Calculated properties

1. non-crystalline Ga-Zn oxide of metal composition Ga:Zn = 1:1, O atom (bonded to 2 Ga and 1 Zn; 2.79 Å from the defect) at an O vacancy (charge 0; the missing O was bonded to 1 Ga and 2 Zn; nearest metals Ga at 1.4 Å, Zn at 1.5 Å, Zn at 1.8 Å, Ga at 3.3 Å and Ga at 3.4 Å): LAK on r2SCAN geometries (remark: such values missed their lab check; a learned potential made the glass) C_Q (e²qQ/h) of ¹⁷O 2.88 MHz
2. amorphous multicomponent oxide with In, Ga and Zn cations in a mole ratio of 1:4:1, O atom (bonded to 1 In, 1 Ga and 1 Zn; 3.75 Å from the defect) at an O vacancy (charge 0; the missing O was bonded to 1 In, 1 Ga and 2 Zn; nearest metals Zn at 1.7 Å, In at 1.7 Å, Zn at 1.8 Å, Ga at 2.4 Å and Ga at 3.6 Å): LAK on r2SCAN geometries (remark: such values missed their lab check; a learned potential made the glass) C_Q (e²qQ/h) of ¹⁷O 5.14 MHz
3. non-crystalline In-Ga oxide of metal composition In:Ga = 1:5, O atom (bonded to 3 Ga; 2.71 Å from the defect) at interstitial H (charge -1; as H on metal; nearest metals Ga at 1.6 Å, In at 2.1 Å, Ga at 3.0 Å, Ga at 3.0 Å and Ga at 3.3 Å): r2SCAN (remark: such values missed their lab check; a learned potential made the glass; usually not the lowest form at this charge) C_Q (e²qQ/h) of ¹⁷O 5.77 MHz, electric-field-gradient (EFG) asymmetry η 0.17
4. amorphous Ga-Zn oxide (Ga:Zn = 2:1), O atom (bonded to 2 Ga and 1 Zn; 3.26 Å from the defect) at an O vacancy (charge 0; the missing O was bonded to 3 Ga; nearest metals Ga at 1.3 Å, Ga at 1.8 Å, Ga at 2.9 Å, Zn at 3.4 Å and Ga at 3.5 Å): HSE06 on r2SCAN geometries (remark: such values missed their lab check; a learned potential made the glass; includes a lasting rearrangement of the glass) C_Q (e²qQ/h) of ¹⁷O 5.70 MHz